Within harmonic transition-state theory on r2SCAN+rVV10//rev-vdW-DF2, the reaction MoCl* + H* → Mo* + HCl* on Mo/Si-terminated tetragonal MoSi2(110) (remark: the same calculation in rev-vdW-DF2 missed its lab check on barriers) is found to have a log10(k_rev/s⁻¹) at 300 °C, per site at unit coverages of 10.5. Al(CH3)2(a) + MoO2Cl2(a) → Al(CH3)2Cl(a) + MoO2Cl(a) on a Mo(111) surface was studied in harmonic transition-state theory on rev-vdW-DF2 (remark: this method missed its lab check on barriers), where its log10(k_rev/s⁻¹) at 300 °C, per site at unit coverages equals 7.4. Within harmonic transition-state theory on RPBE//rev-vdW-DF2, the reaction SiH2Cl2* → SiHCl2* + H* on Si-terminated C54-TiSi2(111) precovered with 8.8 Si per nm² (1.36 nm² cell) is found to have a log10(k_rev/s⁻¹) at 300 °C, per site at unit coverages of -0.2 and a base-10 logarithm of the reactive sticking coefficient at 300 °C of -14.6. the reaction Al(CH3CH(CH2)CH3)3F* → Al(CH3CH(CH2)CH3)3* + F* on Al/Ir-terminated IrAl(110) was studied in harmonic transition-state theory on rev-vdW-DF2 (remark: this method missed its lab check on barriers; the barrier may be far too high, as the path may not begin at the reactant's lowest pose), where its log10(k_rev/s⁻¹) at 300 °C, per site at unit coverages equals 8.2. the reaction Mo((CH3)3CN)(NH2)* → Mo((CH3)3CNH)(NH)* on Mo/N-terminated β-Mo2N(001) was studied in harmonic transition-state theory on r2SCAN+rVV10//rev-vdW-DF2 (remark: the same calculation in rev-vdW-DF2 missed its lab check on barriers; a much lower path may exist), where its log₁₀ of the backward rate constant k_b (s⁻¹) at 300 °C equals -5.8. the reaction Al(N(CH3)2)* + H* → Al* + HN(CH3)2* on Al-terminated Al3Ta(110) was studied in harmonic transition-state theory on r2SCAN+rVV10//rev-vdW-DF2 (remark: the same calculation in rev-vdW-DF2 missed its lab check on barriers), where its log10(k_rev/s⁻¹) at 300 °C, per site at unit coverages equals 1.9. Within harmonic transition-state theory on RPBE//rev-vdW-DF2, IrCl3* + H* → IrCl2* + HCl* on the Si-terminated IrSi(011) surface (b < a < c) (remark: a lower path, on which other bonds change too, may exist) is found to have a log10(k_rev/s⁻¹) at 300 °C, per site at unit coverages of 7.6. the elementary step HCOOH* + F* → HCOO* + HF* on Rh(111) was studied in harmonic transition-state theory on r2SCAN+rVV10//rev-vdW-DF2 (remark: the same calculation in rev-vdW-DF2 missed its lab check on barriers; a lower minimum than the products' lies just after the saddle; the slab's lower magnetic state isn't used), where its log10(k_rev/s⁻¹) at 300 °C, per site at unit coverages equals 8.9. Within harmonic transition-state theory on RPBE//rev-vdW-DF2, the splitting of surface-bound HCl into chlorine and hydrogen adatoms on the (111) face of iridium already carrying 5.8 CO per square nanometer (1.03 nm² of surface per periodic cell) is found to have a log10(k_rev/s⁻¹) at 300 °C, per site at unit coverages of 6.3. SiF3N(CH3)2* → N(CH3)2* + SiF3* on Si-terminated Mo3Si(110) was studied in harmonic transition-state theory on RPBE//rev-vdW-DF2 (remark: DFT didn't follow the whole path), where its log10(k_rev/s⁻¹) at 300 °C, per site at unit coverages equals 3.4 and its base-10 logarithm of the reactive sticking coefficient at 300 °C equals -14.8. Within harmonic transition-state theory on r2SCAN+rVV10//rev-vdW-DF2, Ru(PF3)* decomposition to Ru* + PF3* on Ru(0001) in the presence of 9.8 preadsorbed O per nm² (1.02 nm² of surface per periodic cell) (remark: the same calculation in rev-vdW-DF2 missed its lab check on clean surfaces' barriers; the layer rearranges into a higher form than its reference, and a lower one may exist; the barrier may be too high, as the path starts above the reactants' lowest state; the saddle has no imaginary mode on a rigid slab) is found to have a log10(k_rev/s⁻¹) at 300 °C, per site at unit coverages of 4.5. the elementary step SiClI* + * → SiCl* + I* on TaSi2(10-12) with Si termination was studied in harmonic transition-state theory on r2SCAN+rVV10//rev-vdW-DF2 (remark: the same calculation in rev-vdW-DF2 missed its lab check on barriers; the surface itself rearranges), where its log10(k_rev/s⁻¹) at 300 °C, per site at unit coverages equals 3.9. the reaction HCl* + O* → OH* + Cl* on Al-terminated θ-CuAl2(001) was studied in harmonic transition-state theory on r2SCAN+rVV10//rev-vdW-DF2 (remark: the same calculation in rev-vdW-DF2 missed its lab check on barriers; a lower minimum than the products' lies just after the saddle; no saddle, as the path falls straight to the products), where its log10(k_rev/s⁻¹) at 300 °C, per site at unit coverages equals 5.9. Within harmonic transition-state theory on rev-vdW-DF2, the elementary step COH* → OH* + C* on Al3Ti(110) with Al termination (remark: this method missed its lab check on barriers; a lower minimum than the products' lies just after the saddle) is found to have a log10(k_rev/s⁻¹) at 300 °C, per site at unit coverages of -1.6. the reaction Rh(acac)3* → Rh(CH3C(O)CC(CH3)O)(acac)2* + H* on Al/Rh-terminated RhAl(110) (acac: acetylacetonate) was studied in harmonic transition-state theory on r2SCAN+rVV10//rev-vdW-DF2 (remark: the same calculation in rev-vdW-DF2 missed its lab check on barriers; the surface itself rearranges; close to its periodic image, so may depend on the cell's size), where its log10(k_rev/s⁻¹) at 300 °C, per site at unit coverages equals -14.9. the loss of one Br atom from adsorbed Ti(NH3)Br2 to the N/Ti-terminated TiN(100) surface, leaving Ti(NH3)Br* and Br* was studied in harmonic transition-state theory on optB88-vdW//rev-vdW-DF2 (remark: the same calculation in rev-vdW-DF2 missed its lab check on barriers; a lower minimum than the products' lies just after the saddle), where its log10(k_rev/s⁻¹) at 300 °C, per site at unit coverages equals 13.1. the reaction acac* + CH3CH2OH* → Hacac* + CH3CH2O* on Ni(111) (Hacac: acetylacetone (enol), acac: acetylacetonate) was studied in harmonic transition-state theory on rev-vdW-DF2 (remark: this method missed its lab check on barriers), where its log10(k_rev/s⁻¹) at 300 °C, per site at unit coverages equals 11.3. the reaction CHC* → CH* + C* on the Si-terminated tetragonal WSi2(112) surface was studied in harmonic transition-state theory on optB88-vdW//rev-vdW-DF2 (remark: the same calculation in rev-vdW-DF2 missed its lab check on barriers; the surface itself rearranges; a much lower path may exist), where its log10(k_rev/s⁻¹) at 300 °C, per site at unit coverages equals -0.2. Within harmonic transition-state theory on RPBE//rev-vdW-DF2, the reaction CHCC* → CH* + C2* on Al/Co-terminated CoAl(110) (remark: the program warned about an electronic state; the barrier may be too low, as DFT didn't follow the whole path) is found to have a log10(k_rev/s⁻¹) at 300 °C, per site at unit coverages of 6.0. Within harmonic transition-state theory on RPBE//rev-vdW-DF2, the reaction NbH2Cp2* → NbH2(Cp)* + (Cp)* on Si-terminated NbSi2(10-12) (remark: the surface itself rearranges; a much lower path may exist; the saddle is mainly another motion than the bond's breaking) is found to have a log10(k_rev/s⁻¹) at 300 °C, per site at unit coverages of -12.0. the reaction PF3* → PF2* + F* on Si-terminated PtSi(011) (axes b < a < c) was studied in harmonic transition-state theory on RPBE//rev-vdW-DF2, where its log10(k_rev/s⁻¹) at 300 °C, per site at unit coverages equals -5.7 and its base-10 logarithm of the reactive sticking coefficient at 300 °C equals -10.6. the surface reaction SiHOCH(CH2N(CH3)2)(CH3)(ads) → SiOCH(CH2N(CH3)2)(CH3)(ads) + H(ads) on NiSi(111) (Ni/Si termination) was studied in harmonic transition-state theory on rev-vdW-DF2 (remark: this method missed its lab check on barriers; the saddle has no imaginary mode on a rigid slab), where its log10(k_rev/s⁻¹) at 300 °C, per site at unit coverages equals 1.7. the reaction Ru(tmm)(CO)3* → Ru(tmm)(CO)2* + CO* on Al-terminated RuAl(100) (tmm: trimethylenemethane) was studied in harmonic transition-state theory on RPBE//rev-vdW-DF2 (remark: a bond is so stretched that an adsorbate may be little more than its pieces; DFT didn't follow the whole path), where its log10(k_rev/s⁻¹) at 300 °C, per site at unit coverages equals -8.9. *AlH(CH3)2I + *ScI2 → *Al(CH3)2I + *ScHI2 on the mixed Al/Sc-terminated Al3Sc(111) surface was studied in harmonic transition-state theory on optB88-vdW//rev-vdW-DF2 (remark: the same calculation in rev-vdW-DF2 missed its lab check on barriers; the barrier may be too low, as DFT didn't follow the whole path), where its log10(k_rev/s⁻¹) at 300 °C, per site at unit coverages equals 11.6. the reaction Si2H6* → SiH3SiH2* + H* on Si-terminated CoSi2(111) precovered with 6.3 CH2CHCH2 per nm² (1.12 nm² of surface per periodic cell) was studied in harmonic transition-state theory on optB88-vdW//rev-vdW-DF2 (remark: the same calculation in rev-vdW-DF2 missed its lab check on clean surfaces' barriers; the surface itself rearranges; the layer rearranges into a higher form than its reference, and a lower one may exist; the search may have missed a lower arrangement of the layer; the barrier may be too low, as DFT didn't follow the whole path; a lower path may have been missed), where its log10(k_rev/s⁻¹) at 300 °C, per site at unit coverages equals 3.2. SiI2N(CH3)2* dissociation into N(CH3)2* + SiI2* on the silicon-terminated (210) surface of TiSi (b < c < a setting) was studied in harmonic transition-state theory on rev-vdW-DF2 (remark: this method missed its lab check on barriers; a bond is so stretched that an adsorbate may be little more than its pieces; the barrier may be too low, as DFT didn't follow the whole path), where its log10(k_rev/s⁻¹) at 300 °C, per site at unit coverages equals 1.8. AlH(CH3)2I_ad → AlH(CH3)2_ad + I_ad on Al-terminated γ-TiAl (110) was studied in harmonic transition-state theory on rev-vdW-DF2 (remark: this method missed its lab check on barriers; only an estimate, as no saddle converged), where its log10(k_rev/s⁻¹) at 300 °C, per site at unit coverages equals 9.7.